Computed values

formula; symmetry; system; method; median MFP of heat-carrying phonons [nm]; median vg of heat-carrying phonons [km/s]; κ-weighted median phonon relaxation time [ps]
TiSe5; Cmcm, No. 63; at 300 K; r2SCAN+rVV10; 20; 2.0; 10
IO2F; P2_12_12_1, No. 19; at 300 K; r2SCAN+rVV10; 10; 1.9; 5.3
Mn3PS8; R-3m, No. 166; at 600 K; r2SCAN+rVV10; 37; 3.6; 8.7
BaS2; C2/c, No. 15; at 300 K; r2SCAN+rVV10; 24; 1.9; 12